Computed values

fluorinated rutile SnO2(110) slab with 9.3 surface F per nm², reaction Sn* + F* + SiCl4(g) → SnCl* + SiFCl3(g) at a top Sn atom (originally bonded to 5 O and 1 F), A = 1.29 nm² per surface cell by rev-vdW-DF2//r2SCAN+rVV10 (remark: not checked against measurements; sensitive to the slab's thickness) → reaction energy of the ligand's uptake -0.73 eV
a-HfO2 surface, F surface density 6.7 nm⁻², reaction HfI2* + F* + HI(g) → HfI3* + HF(g) at a top Hf atom (originally bonded to 5 F and 1 O), A = 1.19 nm² per surface cell by rev-vdW-DF2//r2SCAN+rVV10 (remark: not checked against measurements; a state may be metastable; one patch of a glass that a learned potential made; the surface is metastable, as it has a lower form) → reaction energy of the ligand's uptake 0.52 eV
NiCl2(10-14) slab, reaction Ni* + Cl* + Hhfac(g) → Ni(hfac)* + HCl(g) at a top Ni atom (originally bonded to 5 Cl), A = 1.44 nm² per surface cell by ωB97M-V//r2SCAN+rVV10 (remark: not checked against measurements) → reaction energy of the ligand's uptake 0.30 eV
amorphous AlOF, reaction Al* + F* + CH4(g) → Al(CH3)* + HF(g) at a top Al atom (originally bonded to 4 F and 2 O), in a rebuilt form of the surface, 1.39 nm² cell by ωB97M-V//r2SCAN+rVV10 (remark: not checked against measurements; one site of one small amorphous model) → reaction energy of the ligand's uptake 2.09 eV
CoCl2(10-14) slab, reaction Co* + Cl* + Hhfac(g) → Co(hfac)* + HCl(g) at a top Co atom (originally bonded to 5 Cl), A = 1.49 nm² per surface cell by rev-vdW-DF2//r2SCAN+rVV10 (remark: not checked against measurements) → reaction energy of the ligand's uptake 0.50 eV
InF3(01-12) slab, reaction In(OCH3)2* + F* + Si(CH3)3(OCH3)(g) → In(OCH3)3* + SiF(CH3)3(g) at a top In atom (originally bonded to 6 F), A = 1.17 nm² per surface cell by rev-vdW-DF2//r2SCAN+rVV10 (remark: not checked against measurements) → reaction energy of the ligand's uptake -0.21 eV
GaF3(01-12) (5-fold-coordinated site), reaction Ga(hfac)* + F* + Hhfac(g) → Ga(hfac)2* + HF(g) at a top Ga atom (originally bonded to 5 F), A = 2.01 nm² per surface cell by r2SCAN+rVV10 (remark: not checked against measurements; a state may be metastable) → reaction energy of the ligand's uptake 0.64 eV
a-Al2O3 surface, F surface density 7.2 nm⁻², reaction Al(CO)* + CO(g) → Al(CO)2* at a top Al atom (originally bonded to 2 O and 2 F), A = 1.11 nm² per surface cell by RPBE//r2SCAN+rVV10 (remark: not checked against measurements; a state may be metastable; one patch of a glass that a learned potential made; the surface is metastable, as it has a lower form) → reaction energy of the ligand's uptake 1.17 eV
Cu(111) carrying one adatom, reaction Cu(hfac)* + PMe3(g) → Cu(hfac)(PMe3)* at the added Cu atom (originally bonded to 3 Cu), A = 1.37 nm² per surface cell by RPBE//r2SCAN+rVV10 (remark: not checked against measurements; a state may be metastable) → reaction energy of the ligand's uptake -0.35 eV
amorphous-state AlF3, reaction Al(acac)2* + F* + Sn(acac)2(g) → Al(acac)3* + SnF(acac)(g) at a top Al atom (originally bonded to 5 F), A = 1.39 nm² per surface cell by RPBE//r2SCAN+rVV10 (remark: not checked against measurements; a state may be metastable; crowded by its periodic images; one site of one small amorphous model) → reaction energy of the ligand's uptake 1.11 eV
(100)-oriented NiO with a clean surface, reaction Ni(HCOO)* + HCOOH(g) → Ni(HCOO)2* + H* (on O) at a top Ni atom (originally bonded to 5 O), A = 1.38 nm² per surface cell by r2SCAN+rVV10 (remark: not checked against measurements) → reaction energy of the ligand's uptake -0.87 eV
LaF3(0001) slab, reaction La(C2H5)2* + F* + C2H6(g) → La(C2H5)3* + HF(g) at a top La atom (originally bonded to 9 F), A = 1.33 nm² per surface cell by rev-vdW-DF2//r2SCAN+rVV10 (remark: not checked against measurements; a state may be metastable) → reaction energy of the ligand's uptake 4.27 eV
β-Ga2O3(010) slab with a fluorinated surface holding 11.6 F per nm², reaction Ga(acnac)* + F* + Hacnac(g) → Ga(acnac)2* + HF(g) (acnac = 4-iminopent-2-en-2-olate) at a top Ga atom (originally bonded to 3 F and 2 O), A = 1.37 nm² per surface cell by rev-vdW-DF2//r2SCAN+rVV10 (remark: not checked against measurements; a state may be metastable; the surface is metastable, as it has a lower form) → reaction energy of the ligand's uptake -0.21 eV
β-Si3N4(0001) with 6.0 F and 6.0 NH per nm², reaction Si* + F* + SiCl4(g) → SiCl* + SiFCl3(g) at a top Si atom (originally bonded to 3 N and 1 F), 1.50 nm² cell by r2SCAN+rVV10 (remark: not checked against measurements) → reaction energy of the ligand's uptake 0.12 eV
fluorinated monoclinic ZrO2(-111), with 18.0 F per nm², reaction Zr(NMe2)3* + F* + Ga(NMe2)3(g) → Zr(NMe2)4* + GaF(NMe2)2(g) at a top Zr atom (originally bonded to already come out onto the surface, 6.4 Å from its site, and has 6 F), in a rebuilt form of the surface, 1.33 nm² cell by HSE06-D3(BJ)//r2SCAN+rVV10 (remark: not checked against measurements; a state may be metastable; includes a rearrangement of the surface; the surface has many rebuilt forms, and lower ones may exist; the surface is metastable, as it has a lower form) → reaction energy of the ligand's uptake 0.10 eV
LiF(100) slab, reaction Li* + NH3(g) → Li(NH3)* at a top Li atom (originally bonded to 5 F), A = 1.18 nm² per surface cell by HSE06-D3(BJ)//r2SCAN+rVV10 (remark: not checked against measurements) → reaction energy of the ligand's uptake -0.41 eV
amorphous-state HfOF2, reaction Hf(CH3)2* + F* + Al(CH3)3(g) → Hf(CH3)3* + AlF(CH3)2(g) at a top Hf atom (originally bonded to 6 F), A = 1.39 nm² per surface cell by ωB97M-V//r2SCAN+rVV10 (remark: not checked against measurements; one site of one small amorphous model) → reaction energy of the ligand's uptake 0.52 eV
exposed (100) plane of delta-phase ZnCl2, reaction Zn(HCOO)* + Cl* + HCOOH(g) → Zn(HCOO)2* + HCl(g) at a top Zn atom (originally bonded to 4 Cl), A = 1.82 nm² per surface cell by HSE06-D3(BJ)//r2SCAN+rVV10 (remark: not checked against measurements) → reaction energy of the ligand's uptake 0.38 eV
SnF4(001) slab, reaction Sn* + F* + HI(g) → SnI* + HF(g) at a top Sn atom (originally bonded to 6 F), A = 1.65 nm² per surface cell by RPBE//r2SCAN+rVV10 (remark: not checked against measurements) → reaction energy of the ligand's uptake -0.47 eV
bare rutile TiO2(110), reaction Ti(OCH3)3* + CH3OH(g) → Ti(OCH3)4* + H* (on O) at a top Ti atom (originally bonded to 5 O), 1.15 nm² cell by HSE06-D3(BJ)//r2SCAN+rVV10 (remark: not checked against measurements; a state may be metastable; sensitive to the slab's thickness) → reaction energy of the ligand's uptake -0.75 eV
(100) surface of β-ZrF4, reaction Zr(acac)* + F* + Sn(acac)2(g) → Zr(acac)2* + SnF(acac)(g) at a top Zr atom (originally bonded to 6 F), A = 1.54 nm² per surface cell by r2SCAN+rVV10 (remark: not checked against measurements; crowded by its periodic images) → reaction energy of the ligand's uptake -0.63 eV
YF3(010), reaction Y(NH3)* + NH3(g) → Y(NH3)2* at a top Y atom (originally bonded to 8 F), 1.66 nm² cell by r2SCAN+rVV10 (remark: not checked against measurements; a state may be metastable) → reaction energy of the ligand's uptake 0.62 eV
MgF2(110) slab, reaction Mg* + F* + Ga(NMe2)3(g) → Mg(NMe2)* + GaF(NMe2)2(g) at a top Mg atom (originally bonded to 5 F), A = 1.58 nm² per surface cell by HSE06-D3(BJ)//r2SCAN+rVV10 (remark: not checked against measurements) → reaction energy of the ligand's uptake 1.70 eV
bare (10-10) surface of wurtzite ZnO, reaction ZnCl2* + en(g) → ZnCl2(en)* (en = ethylenediamine) at a top Zn atom (originally bonded to 3 O), A = 1.34 nm² per surface cell by ωB97M-V//r2SCAN+rVV10 (remark: not checked against measurements; a state may be metastable) → reaction energy of the ligand's uptake -2.01 eV
ScF3(100) (5-fold-coordinated site), reaction Sc(OCH3)2* + F* + Si(CH3)3(OCH3)(g) → Sc(OCH3)3* + SiF(CH3)3(g) at a top Sc atom (originally bonded to 5 F), A = 1.62 nm² per surface cell by r2SCAN+rVV10 (remark: not checked against measurements; a state may be metastable) → reaction energy of the ligand's uptake 0.23 eV
Co(0001) carrying one adatom, reaction Co* + PF3(g) → Co(PF3)* at the added Co atom (originally bonded to 3 Co), A = 1.31 nm² per surface cell by rev-vdW-DF2//r2SCAN+rVV10 (remark: not checked against measurements; a state may be metastable) → reaction energy of the ligand's uptake -1.03 eV
(100)-oriented CoO with a clean surface, reaction Co(acac)* + Hacac(g) → Co(acac)2* + H* (on O) at a top Co atom (originally bonded to 5 O), A = 1.42 nm² per surface cell by r2SCAN+rVV10 (remark: not checked against measurements) → reaction energy of the ligand's uptake -1.65 eV
NiF2(110) slab, reaction Ni* + F* + SiCl4(g) → NiCl* + SiFCl3(g) at a top Ni atom (originally bonded to 5 F), A = 1.20 nm² per surface cell by HSE06-D3(BJ)//r2SCAN+rVV10 (remark: not checked against measurements; a state may be metastable) → reaction energy of the ligand's uptake -0.43 eV
α-cristobalite SiO2(101), θ(F) = 4.9 nm⁻², reaction Si* + F* + CH3OH(g) → Si(OCH3)* + HF(g) at a top Si atom (originally bonded to 3 O and 1 F), A = 1.63 nm² per surface cell by HSE06-D3(BJ)//r2SCAN+rVV10 (remark: not checked against measurements) → reaction energy of the ligand's uptake 0.22 eV
CuCl2(001) slab, reaction Cu* + Cl* + C2H6(g) → Cu(C2H5)* + HCl(g) at a top Cu atom (originally bonded to 4 Cl), A = 1.67 nm² per surface cell by RPBE//r2SCAN+rVV10 (remark: not checked against measurements; a lower magnetic state may exist; a state may be metastable; an electron also moves, which the equation doesn't show; its electronic state is in doubt) → reaction energy of the ligand's uptake 1.20 eV